First-principles data

InGaNAs (Pm)
functional: r2SCAN+rVV10
N(E) within ~0.2 eV of E_F: 0.087 states/eV per atom

B2 DyZn
functional: PBE
N(E) within ~0.2 eV of E_F: 4.832 states/eV per atom
average Fermi velocity: 0.823 10⁵ m/s
spin polarisation of the electronic states near the Fermi level: -79.67 %
highest spin moment of any atom: 4.553 μB

CdO2Sn (P4/nmm, No. 129)
functional: PBE+D3
N(E) within ~0.2 eV of E_F: 0.186 states/eV per atom

CdO (Fm-3m), at 16 GPa
functional: PBE+SOC
N(E) within ~0.2 eV of E_F: 0.029 states/eV per atom

VNbCN (P3m1), +1.5% biaxial strain in the (0001) plane
functional: r2SCAN
N(E) within ~0.2 eV of E_F: 0.553 states/eV per atom
average Fermi velocity: 3.463 10⁵ m/s
elastic strain energy: 9.289 meV per atom
average in-plane stress (σ_xx + σ_yy)/2 (tensile > 0): 9.780 GPa

vanadium(IV) sulfide (VS2), ultrathin sheet, in-plane uniaxial ε = -1.5%, ⊥ shortest lattice translation
functional: PBEsol
remark: doubtful
N(E) within ~0.2 eV of E_F: 0.492 states/eV per atom

Ag2LiSb (Fm-3m, No. 225)
functional: PBE+D3
N(E) within ~0.2 eV of E_F: 0.116 states/eV per atom

L11 CuPt (R-3m, No. 166)
functional: WC
N(E) within ~0.2 eV of E_F: 0.419 states/eV per atom
average Fermi velocity: 7.483 10⁵ m/s

gold dioxide (AuO2) (Fm-3m, No. 225)
functional: TPSS
N(E) within ~0.2 eV of E_F: 0.801 states/eV per atom
average Fermi velocity: 3.346 10⁵ m/s

ordered Ni2Ge0.5Si0.5 (R-3m, No. 166)
functional: optB86b-vdW
N(E) within ~0.2 eV of E_F: 0.396 states/eV per atom

Ir2Pd (I4/mmm, No. 139), (001) plane strained biaxially by +1.6%
functional: PBEsol
N(E) within ~0.2 eV of E_F: 1.254 states/eV per atom
average Fermi velocity: 4.184 10⁵ m/s
elastic strain energy: 9.520 meV per atom
average in-plane stress (σ_xx + σ_yy)/2 (tensile > 0): 6.712 GPa

ZrNb2N3 (I4/mmm)
functional: r2SCAN
N(E) within ~0.2 eV of E_F: 0.350 states/eV per atom

C4NbTa2V (Pmm2, No. 25), uniaxial ε_[100] = -2.25%, ε_⊥ = 0
functional: r2SCAN+rVV10
remark: doubtful: the average over energy may be far from the value at the Fermi level itself, and can even change the other way
N(E) within ~0.2 eV of E_F: 0.384 states/eV per atom

Mg3PbS4 (Pm-3m), on the lattice of Mg3CdS4
functional: LAK
N(E) within ~0.2 eV of E_F: 0.017 states/eV per atom

BaCd4La (F-43m)
functional: revPBE+SOC
N(E) within ~0.2 eV of E_F: 0.680 states/eV per atom

B2FeNi (Amm2, No. 38), -2% axial strain in the [010] direction
functional: r2SCAN
N(E) within ~0.2 eV of E_F: 0.268 states/eV per atom
average Fermi velocity: 4.650 10⁵ m/s
spin polarisation of the electronic states near the Fermi level: 20.47 %
highest spin moment of any atom: 1.399 μB